First-principles data

reaction [ScF5(H2O)]²⁻ + F⁻ ⇌ [ScF6]³⁻ + H2O in aqueous solution
functional: LC-ωPBE-D3(BJ)/SMD//B3LYP-D4 with no outer waters
remark: the same calculation in ωB97M-V/SMD missed its lab check; the method's mean absolute error on like measurements is 8.8 log units
log10 of the binding constant at 25 °C: 7.0

dehydrated amorphous SiO2 with 1.4 free OH groups per nm² and strained, exposed Si atoms, HfCl4 adsorbed on a full inhibitor layer of aniline (bound by aniline → C6H6N* + H*; 1.4 per nm²), less one molecule per cell,, surface cell area 1.45 nm²
functional: rev-vdW-DF2//r2SCAN+rVV10
remark: not checked against measurements; one patch of a glass that a learned potential made; the slab has a lower form
molecular adsorption energy (negative if bound): -1.21 eV

bare NiSi(010), in the setting Pnma, whose b is the shortest axis, surface Ni atom (bonded to 4 Si, and to S of the adsorbate; 0.2 Å above the adsorbate-free surface's top heavy atom) beside reacted SF6 (split into F3S (on Ni) and 3 × F (on Si)), coverage 0.89 per nm²
functional: r2SCAN ΔSCF on r2SCAN+rVV10 geometries
remark: its lab check passed, but had no case like this; the thin slab distorts; the surface is metastable, as it has a lower form; other products may be lower
core-level Ni 2p3/2 binding-energy shift (relative to the substrate's own line): 0.41 eV
initial-state part of the Ni 2p3/2 shift (relative to the substrate's own line): 0.38 eV
final-state (screening) part of the Ni 2p3/2 shift (relative to the substrate's own line): 0.03 eV

bixbyite In2O3, Fe_In center, S6-symmetric In site, charge +2, 3 unpaired electrons, no free-carrier scattering, 1e20 defects/cm³, 300 K, relaxation-time approximation
functional: HSE06 (partly with r2SCAN force constants) + T-matrix and Boltzmann transport
remark: the same calculation in r2SCAN missed its lab check on dopants that give free carriers; the defect's scattering is probably a little low; leaves out scattering by the defect's spin or reorientation; the change in the bonds probably reaches beyond the atoms calculated
phonon frequency (below which 50% of the heat is carried): 1.4 THz
phonon mean free path (below which 50% of the heat is carried): 120 nm

AlF3 in the amorphous phase, reaction Al* + F* + Hacac(g) → Al(acac)* + HF(g) at a top Al atom (originally bonded to 5 F), 1.39 nm² supercell
functional: ωB97M-V//r2SCAN+rVV10
remark: not checked against measurements; one site of one small amorphous model
reaction energy of the ligand's uptake: -0.57 eV

AlMgY in P-62m, #189, r2SCAN-optimized geometry
functional: r2SCAN + Boltzmann transport with a constant relaxation time
remark: this method missed its lab check on Hall coefficients for a constant mean free path; the mean Hall coefficient's sign depends on the scattering that is assumed; so anisotropic that a polycrystal's value can lie far from the mean
ordinary weak-field Hall coefficient at 295 K (negative if electron-like) (field along a): -13.1 ×10⁻¹⁰ m³/C
ordinary weak-field Hall coefficient at 295 K (negative if electron-like) (field along c): 50.1 ×10⁻¹⁰ m³/C
ordinary weak-field Hall coefficient at 295 K (negative if electron-like) (averaged over directions): 7.96 ×10⁻¹⁰ m³/C

gas-phase reaction MgCl(hmds) → MgCl + hmds, hmds: bis(trimethylsilyl)amido
functional: a collision-limit estimate on ωB97M-V//PBE0-D3(BJ)
remark: not checked against measurements
log10 of an upper bound on the high-pressure rate constant in s⁻¹ (200 °C): -25.6
log10 of an upper bound on the high-pressure rate constant in s⁻¹ (300 °C): -17.9
log10 of an upper bound on the high-pressure rate constant in s⁻¹ (400 °C): -12.5

monoclinic HfO2 in P2_1/c, #14, Sn_Hf center, spin state with total moment 0 μB for defect charge 0 and 1 μB for defect charge -1
functional: DFT (r2SCAN)
remark: one charge is never the lowest (negative U); the host also self-traps holes; such barriers missed their lab check, and real ones can be far lower
classical capture barrier from the configuration-coordinate curves (hole capture at charge -1): 1.76 eV

gaseous (hexafluoroacetylacetonato)(vinyltrimethylsilane)copper (Cu(hfac)(vtms)), C atom (bonded to 2 H, C and Cu), free gas-phase molecule
functional: PBEsol ΔSCF on r2SCAN+rVV10 geometries
remark: its lab check passed, but lacked some of these elements
core-level C 1s binding energy (from the vacuum level, calibrated to one measured line): 290.70 eV
core-level C 1s binding-energy shift (relative to C bonded to 4 H in gaseous CH4): -0.13 eV

the reaction Ni(CH2CHCH2)(Cp)* → Ni(CH2CHCH)(Cp)* + H* on Ni(111)
functional: rev-vdW-DF2
remark: this method missed its lab check; the barrier may be too low, as DFT didn't follow the whole path
activation barrier from the adsorbed reactant: 0.55 eV
energy of the transition state relative to the gas-phase reactant: -0.53 eV

heavily Al-doped 4H-SiC (P6_3mc) with 2.78% substitution on the C sublattice (1.3×10²¹ cm⁻³), neutral impurity under periodic boundary conditions, cubic-like (k) site surrounded by 4 Si, site-symmetry group 3m, cell held at the undoped r2SCAN lattice, without spin-orbit coupling
functional: LAK on r2SCAN geometries
remark: not checked against measurements; another form is close in energy, and other methods may prefer it
share of the conduction band edge on Al: 1.6 %
spin splitting of the conduction band edge (minority minus majority): 0.032 eV

Si(100)-(2×1), with one H on each dimer atom, Cl atom (in BCl2; bonded to B; one of 2 alike) of the adsorbed product of the step Si-H* + BCl3 → Si-BCl2* + HCl, coverage 0.85 per nm²
functional: PBEsol ΔSCF on r2SCAN+rVV10 geometries
remark: not checked against measurements; the product may have lower forms
core-level Cl 2p3/2 binding-energy shift (relative to Cl bonded to B in gaseous BCl3): -2.22 eV

reaction NiCl2(g) → NiCl(g) + Cl(g)
functional: PBE0-D3(BJ)//ωB97X-D3(BJ)
remark: not checked against measurements
bond dissociation energy at 0 K: 3.90 eV

sublimation Pr(C2H12B2N)3(s) → Pr(C2H12B2N)3(g) (C2H12B2N has SMILES [BH3-][N+]([BH3-])(C)C), P21/c chain phase, primitive cell of 4 formula units
functional: r2SCAN-D4//rev-vdW-DF2
remark: the same calculation in rev-vdW-DF2 missed its lab check on differences between like compounds
static sublimation energy (no vibrations): 204.8 kJ/mol
sublimation enthalpy at 298 K (estimated as the static energy minus 2RT): 199.8 kJ/mol
D4 dispersion part of the static sublimation energy: 67.2 kJ/mol

gaseous ZrEt4, name: tetraethylzirconium
functional: r2SCAN-D4//ωB97X-D3(BJ)
remark: not checked against measurements
vertical ionization energy: 7.90 eV
adiabatic ionization energy (the cation is rearranged): 6.94 eV
adiabatic electron affinity: 0.09 eV
anion vertical detachment energy: 0.61 eV

Ru(tmm) adsorbed on Ru(0001) precovered with 11.8 O per nm², 1.02 nm² cell, tmm: trimethylenemethane
functional: r2SCAN+rVV10//rev-vdW-DF2
remark: the same calculation in rev-vdW-DF2 missed its lab check on clean surfaces
formation energy (against Ru(s), CH4(g) and H2(g)): 5.30 eV

Y on Hf's site in a stack of amorphous HfO2 between Ru(0001) electrodes, 2.7 Å from the electrode's outer plane at interface 1, at a site bonded to 5 O + 3 Ru, 10.5×10¹³ per cm²
functional: DFT-PBEsol
remark: one site in one model; not checked against measurements
formation energy at the electrode's Fermi level (against hcp Y and hcp Hf): -0.39 eV

diamond-cubic Ge in Fd-3m, C on Ge's site, at the measured lattice, charge 0, atom: Ge with 1 C at 2.10 Å and 3 Ge at 2.50 Å, 2.1 Å from the defect
functional: PBEsol ΔSCF on r2SCAN geometries
remark: such values missed their lab check; one k-point can split like atoms by about 0.3 eV
core-level Ge 2p binding-energy shift (relative to the perfect crystal): 0.31 eV

gaseous RhBr2, name: rhodium dibromide
functional: ωB97M-V without VV10//ωB97X-D3(BJ)
dipole moment: 0.00 D

the aqueous oxidation of the Si-Sb bond of SiH2(OH)-SbH2 (a cluster model of antimony-doped silicon) by HO2⁻, 3 further explicit waters, etchant at 1 mol/L, multistep oxidation
functional: ωB97M-V/SMD//B3LYP-D4
remark: this method missed its lab check; the change with temperature is unreliable
Gibbs energy barrier at 80 °C (largest rise from the reactants or any minimum reached first): 33.3 kJ/mol
log10 of the Eyring rate per bond in s⁻¹ (80 °C, 1 mol/L of etchant): 7.9

the Σ33 (714)[11-2] symmetric tilt grain boundary in bcc Ta
functional: RPBE
remark: not checked against measurements; may depend on the cell's size
work of separation: 3.56 J/m²

elementary step MoOF2* + * → MoOF* + F* on Mo(110)
functional: RPBE//rev-vdW-DF2
activation barrier from the adsorbed reactant: 0.53 eV

amorphous phase of In-Ga-Zn-O with 5:1:6 cation stoichiometry, O atom (bonded to 3 In and 1 Zn; 3.83 Å from the defect) at interstitial H (charge +1; as a hydroxyl; nearest metals Zn at 2.2 Å, Zn at 2.3 Å, Zn at 2.4 Å, In at 2.8 Å and In at 2.9 Å)
functional: LAK on r2SCAN geometries
remark: such values missed their lab check; a learned potential made the glass
quadrupole coupling C_Q of ¹⁷O: 1.82 MHz

N at the Σ3 (111)[1-10] symmetric tilt grain boundary in fcc Ir, one solute atom per 0.77 nm²
functional: DFT (r2SCAN)
remark: only its sign was checked against measurements
Rice-Wang change in the work of separation per solute atom (negative if embrittling) (solute left where the cleavage finds it): -2.86 eV
change in the work of separation per area (solute left where the cleavage finds it): -0.60 J/m²